DFT results

[DFT (PBEsol)] silver antimony telluride (AgSbTe2) (space group Cmmm): density = 7.539 g/cm³, mean distance to the nearest neighbour = 2.934 Å, lattice constant a = 5.975 Å, lattice constant b = 8.370 Å, lattice constant c = 4.271 Å, shortest distance from Ag to another atom = 2.917 Å; vs experiment: AgSbTe2 (Fm-3m): density 7.12 g/cm³ (composition may be Ag19Sb29Te52)
[DFT (PBEsol)] CeLuK2F8 (space group P4/mmm): density = 4.878 g/cm³, mean distance to the nearest neighbour = 2.382 Å, lattice constant a = 3.879 Å, lattice constant c = 24.68 Å, mean distance from the Ce site to its 8 nearest neighbours = 2.366 Å
[DFT (r2SCAN)] Ta3Ir3Cu4 (space group P3m1): density = 15.62 g/cm³, mean distance to the nearest neighbour = 2.705 Å, lattice constant a = 2.754 Å, lattice constant c = 22.23 Å, mean distance from the Ir site to its 12 nearest neighbours = 2.729 Å
[DFT (r2SCAN)] HfZrGe2O8 (space group Pm): density = 6.615 g/cm³, mean distance to the nearest neighbour = 1.836 Å, lattice constant a = 5.496 Å, lattice constant b = 3.646 Å, lattice constant c = 6.927 Å, β of the conventional cell = 101.0 °
[HSE06+D3] Bi4SeSTe4 (space group C2/m), C2/m order with 100% unlike pairs: density = 7.458 g/cm³, mean distance to the nearest neighbour = 2.909 Å, lattice constant a = 14.77 Å, lattice constant b = 8.553 Å, lattice constant c = 11.50 Å, β of the conventional cell = 116.7 °
[DFT (PBEsol)] Hf4CrC2N3 (space group I4mm) (remark: not the ground state): density = 12.32 g/cm³, mean distance to the nearest neighbour = 2.173 Å, lattice constant a = 3.160 Å, lattice constant c = 22.45 Å, mean distance from the Hf site to its 6 nearest neighbours = 2.244 Å
[DFT (r2SCAN)] Ba4Al2Ge2AsP (space group Pm): density = 4.234 g/cm³, mean distance to the nearest neighbour = 2.706 Å, lattice constant b = 4.393 Å, lattice constant c = 9.955 Å, β of the conventional cell = 107.0 °, mean distance from the Ba site to its first shell of neighbours = 3.475 Å
[r²SCAN+rVV10] SnPtTe4 (space group C2/m): density = 7.851 g/cm³, mean distance to the nearest neighbour = 2.746 Å, lattice constant a = 12.37 Å, lattice constant b = 4.082 Å, lattice constant c = 7.028 Å, β of the conventional cell = 100.7 °
[DFT (r2SCAN)] In2GaN3 (space group P3m1): density = 6.640 g/cm³, mean distance to the nearest neighbour = 2.050 Å, lattice constant a = 3.428 Å, lattice constant c = 16.78 Å, mean distance from the Ga site to its 4 nearest neighbours = 2.027 Å
[DFT (r2SCAN)] MnCo6Ga6 (space group Immm): density = 8.021 g/cm³, mean distance to the nearest neighbour = 2.500 Å, lattice constant a = 4.893 Å, lattice constant b = 8.276 Å, lattice constant c = 8.456 Å, mean distance from the Co site to its 10 nearest neighbours = 2.489 Å
[hybrid DFT (HSE06)] Cs2LiTiCl6 (space group P-3m1): density = 3.062 g/cm³, mean distance to the nearest neighbour = 2.696 Å, lattice constant a = 7.390 Å, lattice constant c = 6.115 Å, mean distance from the Cs site to its 9 nearest neighbours = 3.712 Å
[r²SCAN+rVV10] CdSn2S3 (space group Cmmm): density = 5.423 g/cm³, mean distance to the nearest neighbour = 2.787 Å, lattice constant a = 5.680 Å, lattice constant b = 16.94 Å, lattice constant c = 5.678 Å
[hybrid DFT (HSE06)] Ba2SrIn3Ge3H3 (space group R3): density = 5.519 g/cm³, mean distance to the nearest neighbour = 2.305 Å, lattice constant a = 7.807 Å, lattice constant c = 15.87 Å, mean distance from the Ge site to its 3 nearest neighbours = 2.684 Å
[DFT (PBEsol)] Fe5In (space group P-3m1): density = 8.734 g/cm³, mean distance to the nearest neighbour = 2.420 Å, lattice constant a = 4.088 Å, lattice constant c = 5.175 Å, mean distance from the In site to its 14 nearest neighbours = 2.737 Å
[DFT (PBEsol)] ScPdSn2 (space group P4/nmm): density = 7.906 g/cm³, mean distance to the nearest neighbour = 2.857 Å, lattice constant a = 4.284 Å, lattice constant c = 8.901 Å, mean distance from the Sc site to its 12 nearest neighbours = 3.078 Å
[r²SCAN+D3(BJ)] La2CF2 (space group R-3m): density = 5.918 g/cm³, mean distance to the nearest neighbour = 2.535 Å, lattice constant a = 3.859 Å, lattice constant c = 21.39 Å, mean distance from the La site to its 6 nearest neighbours = 2.590 Å
[DFT (r2SCAN)] WV4 (space group I4/m): density = 9.312 g/cm³, mean distance to the nearest neighbour = 2.602 Å, lattice constant a = 6.753 Å, lattice constant c = 3.031 Å, mean distance from the V site to its 14 nearest neighbours = 2.791 Å
[DFT (PBEsol)] LuPd5Ge2 (space group Immm): density = 10.77 g/cm³, mean distance to the nearest neighbour = 2.494 Å, lattice constant a = 3.698 Å, lattice constant b = 7.174 Å, lattice constant c = 9.909 Å, mean distance from the Lu site to its 20 nearest neighbours = 3.378 Å
[DFT (r2SCAN)] MoGaO4 (space group Cmmm): density = 6.064 g/cm³, mean distance to the nearest neighbour = 1.935 Å, lattice constant a = 6.447 Å, lattice constant b = 6.714 Å, lattice constant c = 2.906 Å, mean distance from the Ga site to its 6 nearest neighbours = 1.968 Å
[r²SCAN+D3(BJ)] C3H6N10Te3 (space group P1), pressurized to 2 GPa: density = 3.607 g/cm³, mean distance to the nearest neighbour = 1.354 Å, mean distance from the Te site to its first shell of neighbours = 2.185 Å
[DFT (PBEsol)] VZn (space group P4/nmm): density = 7.309 g/cm³, mean distance to the nearest neighbour = 2.533 Å, lattice constant a = 2.533 Å, lattice constant c = 8.241 Å, mean distance from the Zn site to its 12 nearest neighbours = 2.655 Å
[DFT (r2SCAN)] Au4Zn5 (space group I4/mmm): density = 13.18 g/cm³, mean distance to the nearest neighbour = 2.718 Å, lattice constant a = 8.797 Å, lattice constant c = 3.630 Å, mean distance from the Au site to its 12 nearest neighbours = 2.823 Å
[hybrid DFT (HSE06)] Rb3NbSe2Te2 (space group Fmm2): density = 3.844 g/cm³, mean distance to the nearest neighbour = 2.859 Å, lattice constant a = 11.12 Å, lattice constant b = 13.24 Å, lattice constant c = 8.942 Å, mean distance from the Rb site to its 6 nearest neighbours = 3.688 Å
[DFT (r2SCAN)] Sc4NiIn3 (space group P4/mmm), ferromagnetic (100) planes stacked antiferromagnetically: density = 5.854 g/cm³, mean distance to the nearest neighbour = 2.974 Å
[DFT (r2SCAN)] MgPd2Zn (space group P4/mmm), P4/mmm order with 67% unlike pairs: density = 8.584 g/cm³, mean distance to the nearest neighbour = 2.681 Å
[DFT (PBEsol)] Cr7Pb (space group I4/mmm) (remark: doubtful): density = 9.210 g/cm³, mean distance to the nearest neighbour = 2.503 Å, lattice constant a = 4.108 Å, lattice constant c = 12.20 Å, mean distance from the Pb site to its 14 nearest neighbours = 2.791 Å
[DFT (PBEsol)] TaNi7 (space group Fm-3m), uniaxial [110] strain of -3%: density = 11.13 g/cm³, mean distance to the nearest neighbour = 2.434 Å, shortest distance from Ni to its first shell of neighbours = 2.434 Å, longest distance from Ni to its first shell of neighbours = 2.515 Å, mean transverse strain = 0.909 %
[rev-vdW-DF2] SnPt2SSe5 (space group P3m1): density = 7.841 g/cm³, mean distance to the nearest neighbour = 2.578 Å, lattice constant a = 3.782 Å, lattice constant c = 16.00 Å, mean distance from the Sn site to its 6 nearest neighbours = 2.679 Å
[r²SCAN+D3(BJ)] AlSnTe3 (space group P-31m): density = 5.447 g/cm³, mean distance to the nearest neighbour = 2.772 Å, lattice constant a = 7.127 Å, lattice constant c = 7.326 Å, mean distance from the Sn site to its 4 nearest neighbours = 2.754 Å
[DFT (PBEsol)] half-Heusler VCoGe: density = 7.507 g/cm³, mean distance to the nearest neighbour = 2.358 Å, lattice constant a = 5.445 Å, shortest distance from Co to another atom = 2.358 Å
[hybrid DFT (HSE06)] calcium hexafluorosilicate (CaSiF6) (space group R-3), uniaxial [0001] strain of +2% (remark: doubtful: the pseudopotential, basis or grid may have caused an error): density = 2.523 g/cm³; vs experiment: unstrained CaSiF6 (tetragonal): density 2.662 g/cm³
[DFT (r2SCAN)] Nb4Si2BC (space group P312): density = 6.601 g/cm³, mean distance to the nearest neighbour = 2.332 Å, lattice constant a = 5.635 Å, lattice constant c = 12.37 Å, mean distance from the Si site to its 12 nearest neighbours = 2.950 Å